Task: estimate the HSE06 result for a (001)-oriented ZrIr surface [No. 63] (8.6 Å film).
Answer: electron work function 4.22 eV

Q: What does optB88-vdW give for a (100)-oriented Sc₂AgGa₂ surface [No. 127] (13.4 Å film)?
A: The electron work function is 3.47 eV.

Q: What does r2SCAN give for a (001)-oriented Mg₂Y₆C surface [No. 12] (5.7 Å film)?
A: The electron work function is 3.63 eV.

Task: estimate the MVS result for a (100) film of Pt₂AgZn₂ (about 7 Å thick (on the ordered crystal's own axes), with Pd for the outermost Pt).
Answer: electron work function 4.37 eV

Task: estimate the HSEsol+SOC result for a sheet of NbWS₃Se (remark: doubtful).
Answer: electron work function 6.15 eV

Q: What does HISS give for a (10-10)-oriented TaCrN surface [No. 157] (8.7 Å film) (remark: doubtful: this k-mesh is coarse for a metal)?
A: The electron work function is 3.73 eV.

Q: What does HSE06 give for a (101)-oriented FeSn₄ surface [No. 124] (6.4 Å film) (remark: doubtful)?
A: The electron work function is 4.18 eV.

Task: estimate the r2SCAN result for the (110) surface of Cr4N [Fdd2] (9.4 Å film).
Answer: electron work function 3.86 eV